Computed values

r2SCAN run on CrMn4Ga (space group C2/m) finished: elastic stiffness C46 = 0.0 GPa
r2SCAN run on Pt6ZnBi (space group P4/mmm) finished: elastic stiffness C11 = 271 GPa, elastic stiffness C12 = 178 GPa, elastic stiffness C13 = 174 GPa, elastic stiffness C33 = 262 GPa, elastic stiffness C44 = 61.5 GPa, elastic stiffness C66 = 69.3 GPa
r2SCAN run on V2Mn2Fe2GeSi (space group P-4m2) finished: elastic stiffness C11 = 479 GPa, elastic stiffness C12 = 160 GPa, elastic stiffness C13 = 162 GPa, elastic stiffness C33 = 477 GPa, elastic stiffness C44 = 160 GPa, elastic stiffness C66 = 159 GPa
r2SCAN run on Sr2AgIrO6 (space group P-1) finished: elastic stiffness C44 = 41.3 GPa, elastic stiffness C55 = 37.4 GPa, elastic stiffness C66 = 23.8 GPa, elastic stiffness C14 = -5.3 GPa, elastic stiffness C15 = -11.6 GPa, elastic stiffness C16 = -6.4 GPa